Simulation summary

According to PBE, the (11-20) surface of NiAs-type PtBi (P63/mmc) has an E_surf of 0.61 J/m².

At the r²SCAN level, rhombohedral ScAl₃O₆ (R-3, no. 148) shows a magnetization M of 0.00 μB per atom.

According to VASP (PBEsol with hybrid band edges), SnSe, doped with 10^18.8 cm⁻³ Na, grown at 660 °C with anion share 1 has a log10 of the free hole concentration p in cm⁻³ of 19.66, an acceptor ionization energy EA of 0.00163 eV, a compensating charge density (log10 of the value in cm⁻³) of 15.64 and a supersaturation Δμ of -0.470 eV.

According to r²SCAN, Gd5Pd2Bi (I4/mcm) has a ΔHf of -0.71 eV atom⁻¹.

According to our DFT code (r²SCAN), WSe2, doped with 10^19.3 cm⁻³ Ta, grown at 950 °C with anion share 0.6 (remark: in holes, at the solubility limit) has a log10 of the doping limit in cm⁻³ of 20.92.

At the derived from a search for surface states (r²SCAN+rVV10) level, monoclinic LiIn₂S₃I (Cm, no. 8) shows a proportion of bulk Eg preserved at the surface (same DFT functional) of 100 %.

According to r²SCAN+rVV10, the (211) surface of inverse perovskite Ba3PbO (Pm-3m) has an E_surf of 0.68 J/m².

According to r²SCAN, hexagonal ordered Ni₃SnGe₀.₅Si₀.₅ (P-6m2, no. 187) has a magnetization M of 0.00 μB per atom.

According to r²SCAN+rVV10, cubic AgTe₃ (Im-3m, no. 229) has a ΔHf of -0.01 eV atom⁻¹.

At the HSE06 level, orthorhombic Tl(BF₄)F₂ (Pnma, no. 62) shows a theoretical band gap of 4.87 eV.

According to r²SCAN, orthorhombic LuIrSi (Pnma, no. 62) has a density of 12.87 g cm⁻³, a ΔE vs. competing phases of -86 meV/atom, an E_coh of 6.56 eV atom⁻¹ and a DOS at EF of 0.28 per eV per atom.

According to rev-vdW-DF2, trigonal MgI (P-3m1, no. 164) has a magnetization M of 0.00 μB per atom.

At the r²SCAN level, tetragonal PrIr₄B₄ (P4₂/n, no. 86) shows an atomic volume of 13.0 Å³ per atom.

At the r²SCAN level, orthorhombic ordered Hf₀.₅Ti₀.₅NiP (Pmn2₁, no. 31) shows a ΔHf of -1.11 eV atom⁻¹.

According to HSE06, with the vacuum from r²SCAN+rVV10, a (001)-oriented surface of monoclinic Zn₂P₂S₆ (C2/m, no. 12) has a HSE06 ionisation potential (IP) for the lowest-energy facet of 6.73 eV and an electron affinity χ calculated with HSE06 of 3.54 eV.

At the HSE (33% exact exchange) level, CuGaSe2, doped with 10^16 cm⁻³ Li and 10^20.7 cm⁻³ Ag, grown at 710 °C with anion share 1 and copper share 0.8 and 10^−2 bar of hydrogen, annealed at 400 °C shows an acceptor ionization energy EA of 0.0408 eV.